Simulation summary

1. UV2O6 in P-31m: r2SCAN elongation of the equilibrium shape 1, flatness of the equilibrium shape 1.11, share of the equilibrium shape on its main form of face 75 %, mean surface energy of the equilibrium shape 1.03 J/m², formation energy of a 5 nm particle -2.918 eV per atom, sphericity of the equilibrium shape 0.93
2. YCrO3 in Pnma: r2SCAN elongation of the equilibrium shape 1.01, flatness of the equilibrium shape 1.04, mean surface energy of the equilibrium shape 1.74 J/m², formation energy of a 5 nm particle -3.056 eV per atom
3. ordered NdTe0.2Se0.8 in C2/m: r2SCAN+rVV10 elongation of the equilibrium shape 1, flatness of the equilibrium shape 1.003, share of the equilibrium shape on its main form of face 67 %, mean surface energy of the equilibrium shape 0.64 J/m², formation energy of a 5 nm particle -1.876 eV per atom, sphericity of the equilibrium shape 0.81
4. ThCCl in C2/m: r2SCAN+D4 elongation of the equilibrium shape 1.17, flatness of the equilibrium shape 8.469, share of the equilibrium shape on its main form of face 82 %, mean surface energy of the equilibrium shape 0.25 J/m², sphericity of the equilibrium shape 0.46
5. Ca2Bi in I4/mmm: r2SCAN+rVV10 elongation of the equilibrium shape 1, flatness of the equilibrium shape 1.1, share of the equilibrium shape on its main form of face 30 %, mean surface energy of the equilibrium shape 0.688 J/m², formation energy of a 5 nm particle -0.757 eV per atom, sphericity of the equilibrium shape 0.93
6. Sc4GeSe3 in I4/mmm: r2SCAN elongation of the equilibrium shape 1.05, flatness of the equilibrium shape 1, mean surface energy of the equilibrium shape 0.63 J/m², formation energy of a 5 nm particle -1.545 eV per atom, sphericity of the equilibrium shape 0.81
7. Ba5Co5O14 in P-3m1: r2SCAN elongation of the equilibrium shape 1.01, flatness of the equilibrium shape 1, mean surface energy of the equilibrium shape 0.86 J/m², formation energy of a 5 nm particle -1.972 eV per atom, sphericity of the equilibrium shape 0.92
8. LaTe3 in Cmcm: r2SCAN+rVV10 elongation of the equilibrium shape 1.02, flatness of the equilibrium shape 3.11, share of the equilibrium shape on its main form of face 57 %, mean surface energy of the equilibrium shape 0.35 J/m², formation energy of a 5 nm particle -1.141 eV per atom, sphericity of the equilibrium shape 0.74
9. HfFeSi in Pnma: r2SCAN elongation of the equilibrium shape 1.05, flatness of the equilibrium shape 1.029, share of the equilibrium shape on its main form of face 35 %, mean surface energy of the equilibrium shape 2.34 J/m², formation energy of a 5 nm particle -0.411 eV per atom, sphericity of the equilibrium shape 0.95
10. Hf3NiC in Cmcm: r2SCAN elongation of the equilibrium shape 1.01, flatness of the equilibrium shape 1.125, share of the equilibrium shape on its main form of face 33 %, mean surface energy of the equilibrium shape 2.20 J/m², formation energy of a 5 nm particle -0.370 eV per atom, sphericity of the equilibrium shape 0.93
11. Y5In2O2 in Imma: r2SCAN+rVV10 (remark: with most of the surface rearranged) elongation of the equilibrium shape 1.05, flatness of the equilibrium shape 1.03, share of the equilibrium shape on its main form of face 34 %, mean surface energy of the equilibrium shape 1.108 J/m², formation energy of a 5 nm particle -1.503 eV per atom, sphericity of the equilibrium shape 0.95
12. Sr3Ge2N2 in P21/m: r2SCAN elongation of the equilibrium shape 1.29, flatness of the equilibrium shape 1.04, share of the equilibrium shape on its main form of face 22 %, mean surface energy of the equilibrium shape 0.81 J/m², formation energy of a 5 nm particle -0.665 eV per atom, sphericity of the equilibrium shape 0.93
13. Zr3Si2 in P4/mbm: r2SCAN elongation of the equilibrium shape 1, flatness of the equilibrium shape 1.028, mean surface energy of the equilibrium shape 2.04 J/m², formation energy of a 5 nm particle -0.632 eV per atom, sphericity of the equilibrium shape 0.96
14. Hf5Ge3 in P63/mcm: r2SCAN elongation of the equilibrium shape 1, flatness of the equilibrium shape 1.102, share of the equilibrium shape on its main form of face 34 %, mean surface energy of the equilibrium shape 1.92 J/m², formation energy of a 5 nm particle -0.451 eV per atom, sphericity of the equilibrium shape 0.96
15. ZnTiF6 in R-3: r2SCAN elongation of the equilibrium shape 1, flatness of the equilibrium shape 1.01, share of the equilibrium shape on its main form of face 88 %, mean surface energy of the equilibrium shape 0.36 J/m², formation energy of a 5 nm particle -3.244 eV per atom, sphericity of the equilibrium shape 0.852
16. Li2MgTl in Fm-3m: r2SCAN+rVV10 elongation of the equilibrium shape 1, flatness of the equilibrium shape 1, mean surface energy of the equilibrium shape 0.76 J/m², formation energy of a 5 nm particle -0.109 eV per atom, sphericity of the equilibrium shape 0.97